Simulation summary

| crystal | case | method | remark | result |
|---|---|---|---|---|
| amorphous multicomponent oxide with In, Ga and Zn cations in a mole ratio of 5:1:6 | mean spectrum of 8 random O atoms, pristine structure from quench run 7, 1 eV line broadening, absolute energy scale set by the measured peak of ZnO | r²SCAN with half a core hole | not checked against measurements; a learned potential made the glass | O K-edge XANES peak height (absolute cross section, peak 1 of 2) 0.97 Mb; peak absorption cross section at the oxygen K edge (2nd peak out of 2) 0.94 Mb |
| amorphous multicomponent oxide with In, Ga and Zn cations in a mole ratio of 1:3:2 | O atom (neighbours Ga at 1.91 Å (which has 4 O), Ga at 1.94 Å (5 O), Zn at 2.01 Å (4 O)), pristine structure from quench run 8, 1 eV line broadening, absolute energy scale set by the measured peak of ZnO | r²SCAN with a full core hole | not checked against measurements; a learned potential made the glass | O K-edge XANES peak height (absolute cross section, peak 1 of 4) 1.12 Mb; peak absorption cross section at the oxygen K edge (2nd peak out of 4) 0.87 Mb; O K-edge XAS peak height (absolute cross section, 3rd of 4 peaks) 0.69 Mb; peak absorption cross section σ_peak at the oxygen K edge (4th peak out of 4) 0.33 Mb |
| amorphous InGaZnO4 with a low mass density of 4.75 g cm⁻³ | O atom (of a hydroxyl; neighbours In at 2.18 Å (which has 5 O), In at 2.26 Å (5 O), In at 2.28 Å (5 O); H at 0.999 Å; 1.0 Å from the defect) at interstitial H (charge +1; as a hydroxyl; nearest metals In at 2.5 Å, In at 2.5 Å, Zn at 2.6 Å, In at 2.7 Å and In at 2.7 Å), broadened by 1 eV, energy scale aligned to the experimental peak of ZnO | LAK with a full core hole on r²SCAN geometries | not checked against measurements; a learned potential made the glass | O K-edge XANES peak height (absolute cross section, peak 1 of 2) 0.75 Mb; peak absorption cross section at the oxygen K edge (2nd peak out of 2) 1.20 Mb |
| amorphous multicomponent oxide with In, Ga and Zn cations in a mole ratio of 1:1:2 | O atom (neighbours Ga at 1.84 Å (which has 4 O), Ga at 1.88 Å (4 O), Zn at 1.95 Å (4 O)), pristine structure from quench run 7, 1 eV line broadening, absolute energy scale set by the measured peak of ZnO | r²SCAN with a full core hole | not checked against measurements; a learned potential made the glass | O K-edge XANES peak height (absolute cross section, peak 1 of 3) 1.16 Mb; peak absorption cross section at the oxygen K edge (2nd peak out of 3) 0.89 Mb; O K-edge XAS peak height (absolute cross section, 3rd of 3 peaks) 0.56 Mb |
| amorphous indium-zinc oxide (2:1 In:Zn) | O atom (neighbours In at 2.15 Å (which has 6 O), In at 2.17 Å (5 O), In at 2.28 Å (6 O), In at 2.37 Å (5 O); 2.5 Å from the defect) at an O vacancy (charge +2; the missing O was bonded to 3 In; nearest metals In at 2.3 Å, In at 2.7 Å, In at 2.8 Å, Zn at 2.9 Å and Zn at 3.0 Å), broadened by 1 eV, energy scale aligned to the experimental peak of ZnO | r²SCAN with a full core hole | not checked against measurements; a learned potential made the glass; includes a lasting rearrangement of the glass | O K-edge XANES peak height (absolute cross section, peak 1 of 3) 0.93 Mb; peak absorption cross section at the oxygen K edge (2nd peak out of 3) 0.66 Mb; O K-edge XAS peak height (absolute cross section, 3rd of 3 peaks) 0.81 Mb |
| amorphous In-Ga-Zn oxide (In:Ga:Zn = 2:2:1) | O atom (neighbours Zn at 1.99 Å (which has 4 O), In at 2.12 Å (5 O), In at 2.21 Å (5 O), In at 2.25 Å (6 O)), defect-free, quenched sample 5, 1 eV broadening, energy scale calibrated to ZnO's measured peak | r²SCAN with half a core hole | not checked against measurements; a learned potential made the glass | O K-edge XANES peak height (absolute cross section, peak 1 of 3) 0.99 Mb; peak absorption cross section at the oxygen K edge (2nd peak out of 3) 1.42 Mb; O K-edge XAS peak height (absolute cross section, 3rd of 3 peaks) 0.71 Mb |
| amorphous indium-zinc oxide (1:5 In:Zn) | O atom (neighbours Zn at 1.97 Å (which has 4 O), Zn at 2.01 Å (4 O), In at 2.11 Å (5 O), In at 2.22 Å (5 O)), pristine structure from quench run 3, 1 eV line broadening, absolute energy scale set by the measured peak of ZnO | LAK with a full core hole on r²SCAN geometries | not checked against measurements; a learned potential made the glass | O K-edge XANES peak height (absolute cross section, peak 1 of 3) 0.78 Mb; peak absorption cross section at the oxygen K edge (2nd peak out of 3) 0.81 Mb; O K-edge XAS peak height (absolute cross section, 3rd of 3 peaks) 0.46 Mb |
| amorphous indium-gallium oxide (1:1 In:Ga) | O atom (neighbours Ga at 1.87 Å (which has 4 O), In at 2.22 Å (6 O), In at 2.23 Å (5 O), In at 2.45 Å (6 O)), pristine structure from quench run 5, 1 eV line broadening, absolute energy scale set by the measured peak of ZnO | r²SCAN with half a core hole | not checked against measurements; a learned potential made the glass | O K-edge XANES peak height (absolute cross section, peak 1 of 4) 0.87 Mb; peak absorption cross section at the oxygen K edge (2nd peak out of 4) 1.01 Mb; O K-edge XAS peak height (absolute cross section, 3rd of 4 peaks) 1.05 Mb; peak absorption cross section σ_peak at the oxygen K edge (4th peak out of 4) 0.46 Mb |
| amorphous In-Ga-Zn oxide (In:Ga:Zn = 2:3:1) | O atom (of a hydroxyl; neighbours Ga at 1.93 Å (which has 4 O), Ga at 2.17 Å (5 O); H at 0.971 Å; 0.97 Å from the defect) at interstitial H (charge +1; as a hydroxyl; nearest metals Ga at 2.4 Å, Ga at 2.7 Å, Ga at 2.7 Å, Ga at 3.4 Å and In at 3.5 Å), 1 eV broadening, energy scale calibrated to ZnO's measured peak | LAK with a full core hole on r²SCAN geometries | not checked against measurements; a learned potential made the glass | O K-edge XANES peak height (absolute cross section, peak 1 of 3) 1.74 Mb; peak absorption cross section at the oxygen K edge (2nd peak out of 3) 0.80 Mb; O K-edge XAS peak height (absolute cross section, 3rd of 3 peaks) 0.42 Mb |
| amorphous indium-zinc oxide (1:1 In:Zn) | O atom (neighbours Zn at 1.87 Å (which has 3 O), Zn at 1.94 Å (4 O), Zn at 2.03 Å (4 O), Zn at 2.14 Å (4 O); 2.28 Å from the defect) at an O vacancy (charge +2; the missing O was bonded to 1 In and 2 Zn; nearest metals Zn at 2.1 Å, Zn at 2.1 Å, In at 2.5 Å, In at 3.4 Å and Zn at 3.5 Å), broadened by 1 eV, energy scale aligned to the experimental peak of ZnO | LAK with a full core hole on r²SCAN geometries | not checked against measurements; a learned potential made the glass | O K-edge XANES peak height (absolute cross section, peak 1 of 4) 0.77 Mb; peak absorption cross section at the oxygen K edge (2nd peak out of 4) 1.10 Mb; O K-edge XAS peak height (absolute cross section, 3rd of 4 peaks) 0.48 Mb; peak absorption cross section σ_peak at the oxygen K edge (4th peak out of 4) 0.42 Mb |
| amorphous indium-gallium oxide (1:5 In:Ga) | O atom (neighbours Ga at 1.84 Å (which has 4 O), Ga at 1.85 Å (4 O), Ga at 1.97 Å (5 O)), pristine structure from quench run 1, 1 eV line broadening, absolute energy scale set by the measured peak of ZnO | r²SCAN with half a core hole | not checked against measurements; a learned potential made the glass | O K-edge XANES peak height (absolute cross section, peak 1 of 2) 1.32 Mb; peak absorption cross section at the oxygen K edge (2nd peak out of 2) 0.87 Mb |
| amorphous gallium-zinc oxide (5:1 Ga:Zn) | O atom (neighbours Ga at 1.79 Å (which has 4 O), Ga at 1.81 Å (4 O)), pristine structure from quench run 3, 1 eV line broadening, absolute energy scale set by the measured peak of ZnO | LAK with a full core hole on r²SCAN geometries | not checked against measurements; a learned potential made the glass | O K-edge XANES peak height (absolute cross section, peak 1 of 2) 1.16 Mb; peak absorption cross section at the oxygen K edge (2nd peak out of 2) 0.64 Mb |
| amorphous indium-zinc oxide (1:2 In:Zn) | O atom (of a hydroxyl; neighbours Zn at 2.04 Å (which has 4 O), In at 2.16 Å (6 O), Zn at 2.20 Å (5 O); H at 0.974 Å; 0.97 Å from the defect) at interstitial H (charge +1; as a hydroxyl; nearest metals Zn at 2.4 Å, Zn at 2.5 Å, Zn at 2.5 Å, In at 2.6 Å and Zn at 2.6 Å), broadened by 1 eV, energy scale aligned to the experimental peak of ZnO | r²SCAN with half a core hole | not checked against measurements; a learned potential made the glass | O K-edge XANES peak height (absolute cross section, peak 1 of 2) 1.45 Mb; peak absorption cross section at the oxygen K edge (2nd peak out of 2) 0.96 Mb |
| amorphous In2O3 | O atom (of a hydroxyl; neighbours In at 2.22 Å (which has 6 O), In at 2.25 Å (6 O), In at 2.27 Å (6 O); H at 0.985 Å; 0.98 Å from the defect) at interstitial H (charge +1; as a hydroxyl; nearest metals In at 2.4 Å, In at 2.7 Å, In at 2.8 Å, In at 2.9 Å and In at 3.7 Å), 1 eV broadening, energy scale calibrated to ZnO's measured peak | r²SCAN with a full core hole | not checked against measurements; a learned potential made the glass | O K-edge XANES peak height (absolute cross section, peak 1 of 2) 1.04 Mb; peak absorption cross section at the oxygen K edge (2nd peak out of 2) 0.87 Mb |
| amorphous In-Ga oxide (In:Ga = 1:2) | O atom (neighbours Ga at 1.92 Å (which has 4 O), In at 2.05 Å (5 O), In at 2.14 Å (6 O)), defect-free, quenched sample 2, 1 eV broadening, energy scale calibrated to ZnO's measured peak | r²SCAN with half a core hole | not checked against measurements; a learned potential made the glass | O K-edge XANES peak height (absolute cross section, peak 1 of 4) 0.87 Mb; peak absorption cross section at the oxygen K edge (2nd peak out of 4) 0.75 Mb; O K-edge XAS peak height (absolute cross section, 3rd of 4 peaks) 1.16 Mb; peak absorption cross section σ_peak at the oxygen K edge (4th peak out of 4) 0.52 Mb |
| amorphous gallium-zinc oxide (1:5 Ga:Zn) | O atom (neighbours Zn at 1.87 Å (which has 4 O), Zn at 1.91 Å (4 O), Zn at 1.93 Å (4 O)), pristine structure from quench run 2, 1 eV line broadening, absolute energy scale set by the measured peak of ZnO | LAK with a full core hole on r²SCAN geometries | not checked against measurements; a learned potential made the glass | O K-edge XANES peak height (absolute cross section, peak 1 of 3) 0.75 Mb; peak absorption cross section at the oxygen K edge (2nd peak out of 3) 1.04 Mb; O K-edge XAS peak height (absolute cross section, 3rd of 3 peaks) 0.45 Mb |
| amorphous gallium-zinc oxide (2:1 Ga:Zn) | O atom (neighbours Ga at 1.85 Å (which has 4 O), Ga at 1.86 Å (4 O), Zn at 1.99 Å (4 O)), pristine structure from quench run 8, 1 eV line broadening, absolute energy scale set by the measured peak of ZnO | LAK with a full core hole on r²SCAN geometries | not checked against measurements; a learned potential made the glass | O K-edge XANES peak height (absolute cross section, peak 1 of 2) 1.24 Mb; peak absorption cross section at the oxygen K edge (2nd peak out of 2) 0.59 Mb |
| amorphous Ga-Zn oxide (Ga:Zn = 1:2) | O atom (of a hydroxyl; neighbours Ga at 1.94 Å (which has 5 O), Ga at 2.03 Å (6 O), Zn at 2.10 Å (4 O); H at 0.973 Å; 0.97 Å from the defect) at interstitial H (charge +1; as a hydroxyl; nearest metals Ga at 2.5 Å, Zn at 2.6 Å, Zn at 2.7 Å, Ga at 2.8 Å and Zn at 3.0 Å), 1 eV broadening, energy scale calibrated to ZnO's measured peak | r²SCAN with a full core hole | not checked against measurements; a learned potential made the glass; includes a lasting rearrangement of the glass | O K-edge XANES peak height (absolute cross section, peak 1 of 3) 1.59 Mb; peak absorption cross section at the oxygen K edge (2nd peak out of 3) 0.81 Mb; O K-edge XAS peak height (absolute cross section, 3rd of 3 peaks) 0.65 Mb |
| amorphous indium-gallium oxide (3:1 In:Ga) | O atom (neighbours Ga at 1.98 Å (which has 4 O), Ga at 2.08 Å (5 O), In at 2.24 Å (5 O), In at 2.29 Å (5 O); 2.19 Å from the defect) at an O vacancy (charge +2; the missing O was bonded to 2 In and 1 Ga; nearest metals In at 2.3 Å, Ga at 2.3 Å, In at 2.4 Å, Ga at 3.2 Å and In at 3.4 Å), broadened by 1 eV, energy scale aligned to the experimental peak of ZnO | r²SCAN with a full core hole | not checked against measurements; a learned potential made the glass; includes a lasting rearrangement of the glass | O K-edge XANES peak height (absolute cross section, peak 1 of 3) 1.10 Mb; peak absorption cross section at the oxygen K edge (2nd peak out of 3) 0.78 Mb; O K-edge XAS peak height (absolute cross section, 3rd of 3 peaks) 0.71 Mb |
| amorphous gallium-zinc oxide (1:1 Ga:Zn) | O atom (neighbours Ga at 1.86 Å (which has 4 O), Ga at 1.89 Å (4 O), Zn at 1.97 Å (4 O)), pristine structure from quench run 8, 1 eV line broadening, absolute energy scale set by the measured peak of ZnO | r²SCAN with half a core hole | not checked against measurements; a learned potential made the glass | O K-edge XANES peak height (absolute cross section, peak 1 of 2) 1.44 Mb; peak absorption cross section at the oxygen K edge (2nd peak out of 2) 0.46 Mb |
| amorphous multicomponent oxide with In, Ga and Zn cations in a mole ratio of 4:2:3 | O atom (neighbours Zn at 1.95 Å (which has 4 O), Ga at 1.97 Å (5 O), In at 2.07 Å (5 O)), pristine structure from quench run 6, 1 eV line broadening, absolute energy scale set by the measured peak of ZnO | r²SCAN with half a core hole | not checked against measurements; a learned potential made the glass | O K-edge XANES peak height (absolute cross section, peak 1 of 3) 0.96 Mb; peak absorption cross section at the oxygen K edge (2nd peak out of 3) 1.06 Mb; O K-edge XAS peak height (absolute cross section, 3rd of 3 peaks) 0.42 Mb |
| amorphous indium-gallium oxide (2:1 In:Ga) | O atom (neighbours Ga at 1.83 Å (which has 4 O), Ga at 1.88 Å (4 O), In at 2.45 Å (7 O), In at 2.62 Å (6 O)), pristine structure from quench run 1, 1 eV line broadening, absolute energy scale set by the measured peak of ZnO | LAK with a full core hole on r²SCAN geometries | not checked against measurements; a learned potential made the glass | O K-edge XANES peak height (absolute cross section, peak 1 of 4) 1.20 Mb; peak absorption cross section at the oxygen K edge (2nd peak out of 4) 0.91 Mb; O K-edge XAS peak height (absolute cross section, 3rd of 4 peaks) 0.44 Mb; peak absorption cross section σ_peak at the oxygen K edge (4th peak out of 4) 0.37 Mb |
| amorphous multicomponent oxide with In, Ga and Zn cations in a mole ratio of 2:1:2 | O atom (neighbours Ga at 1.88 Å (which has 5 O), Zn at 2.04 Å (4 O), In at 2.18 Å (4 O), In at 2.25 Å (6 O); 2.43 Å from the defect) at an O vacancy (charge +2; the missing O was bonded to 2 In and 1 Zn; nearest metals In at 1.7 Å, In at 2.4 Å, Zn at 2.8 Å, Ga at 3.1 Å and Zn at 3.5 Å), broadened by 1 eV, energy scale aligned to the experimental peak of ZnO | r²SCAN with a full core hole | not checked against measurements; a learned potential made the glass | O K-edge XANES peak height (absolute cross section, peak 1 of 2) 1.13 Mb; peak absorption cross section at the oxygen K edge (2nd peak out of 2) 1.08 Mb |
| amorphous multicomponent oxide with In, Ga and Zn cations in a mole ratio of 3:2:1 | O atom (neighbours Zn at 1.99 Å (which has 4 O), In at 2.16 Å (5 O), In at 2.17 Å (6 O), In at 2.46 Å (3 O); 2.4 Å from the defect) at an O vacancy (charge 0; the missing O was bonded to 3 In and 1 Ga; nearest metals In at 1.4 Å, Ga at 2.1 Å, In at 2.3 Å, In at 2.6 Å and Zn at 3.3 Å), broadened by 1 eV, energy scale aligned to the experimental peak of ZnO | LAK with a full core hole on r²SCAN geometries | not checked against measurements; a learned potential made the glass; it may ionize in a larger cell | O K-edge XAS cross section at the maximum of the sole peak 1.32 Mb |